DFT results

[r²SCAN+rVV10] 2×1-reconstructed Si(100) slab with both atoms of every dimer singly Cl-terminated, O atom (in C3H6O2; bonded to H and C) of reacted EtCOOH (inserted into a surface Si-Si bond), coverage 0.85 per nm² (remark: other products may be lower): length of the O–H bond = 0.97 Å, length of the O–C bond = 1.41 Å, height relative to the topmost heavy atom of the surface before adsorption = -0.4 Å
[r²SCAN+rVV10] α-cristobalite SiO2(101) with 4.9 single silanols per nm², surface O atom (bonded to H and Si, and to Al of the adsorbate; 0.1 Å above the adsorbate-free surface's top heavy atom) beside intact adsorbed AlMe2F, coverage 0.61 per nm²: length of the O–H bond = 0.97 Å, length of the O–Si bond = 1.68 Å, O–Al(ads) bond length = 1.95 Å
[r²SCAN+rVV10] InGaZnO4 (amorphous, 6.9 surface OH per nm²), surface O atom (bonded to H and Ga, and to Sn of the adsorbate; 1.1 Å below the adsorbate-free surface's top heavy atom) beside intact adsorbed Sn(NMe2)4, coverage 0.86 per nm² (remark: one small patch, and a learned potential made the glass; the surface is metastable, as it has a lower form; at best metastable, as a reacted form is lower): length of the O–H bond = 0.97 Å, length of the O–Ga bond = 1.98 Å, O–Sn(ads) bond length = 2.16 Å
[r²SCAN+rVV10] Al2O3 (amorphous, 7.2 surface OH per nm²), surface O atom (bonded to H and 2 Al; donating an H bond to O; 2.5 Å below the adsorbate-free surface's top heavy atom) beside intact adsorbed GeCl4, coverage 0.90 per nm² (remark: one small patch, and a learned potential made the glass; the surface is metastable, as it has a lower form; a bond of the surface opens): length of the O–H bond = 1.03 Å, smallest bonded O–Al distance = 1.78 Å, largest bonded O–Al distance = 1.79 Å, d(H···O) of the donated H-bond = 1.54 Å
[r²SCAN+rVV10] hydroxylated monoclinic HfO2(-111), with 2.3 terminal OH and 2.3 bridging OH per nm², surface O atom (bonded to H and 2 Hf; 0.3 Å below the adsorbate-free surface's top heavy atom) beside the adsorbed product of the step O-H* + Ru(EtCp)2 → O-Ru(EtCp)* + EtCpH, coverage 0.76 per nm² (remark: the product may have lower forms): length of the O–H bond = 0.96 Å, smallest bonded O–Hf distance = 2.18 Å, largest bonded O–Hf distance = 2.31 Å
[r²SCAN+rVV10] clean (100) surface of MgO, surface O atom (bonded to H and 5 Mg; donating 2 H bonds to O; 0.2 Å above the adsorbate-free surface's top heavy atom) beside reacted acetylacetone (enol) (split into C5H7O2 (on Mg) and H (on O)), coverage 0.71 per nm² (remark: other products may be lower): length of the O–H bond = 0.98 Å, smallest bonded O–Mg distance = 2.14 Å, largest bonded O–Mg distance = 2.33 Å, shortest H···O distance as hydrogen-bond donor = 2.04 Å
[r²SCAN+rVV10] hydroxyl-terminated wurtzite ZnO(0001) with bridging OH at a surface density of 5.6 nm⁻², surface O atom (bonded to H and Zn, and to Mo of the adsorbate; 0.7 Å above the adsorbate-free surface's top heavy atom) beside the adsorbed product of the step O-H* + MoO2Cl2 → O-MoO2Cl* + HCl, coverage 0.92 per nm² (remark: the slab has an unscreened polarization field; the product may have lower forms): length of the O–H bond = 0.97 Å, length of the O–Zn bond = 2.07 Å, O–Mo(ads) bond length = 2.04 Å